MgZrNi2, (010) film, about 10 Å thick (on the ordered crystal's own axes) | HSE12s | calculated Eg 0.0 eV